Simulation summary

We ran r²SCAN+rVV10 on the band of the rock of CH3 bonded to Si (mixed with the Si-C stretch of CH3 bonded to Si; the 3rd highest in wavenumber of 3 such; one mode per cell) at the reacting site before the step O-H* + HfCl4 → O-HfCl3* + HCl on α-cristobalite SiO2(101) with 2.4 OSiMe3 and 2.4 OH per nm² (1.6 nm² cell) (remark: such values missed their lab check in r2SCAN+rVV10; one of several forms of this termination) and found that its harmonic frequency ω is 695 cm-1 and its harmonic frequency with H replaced by D is 544 cm-1.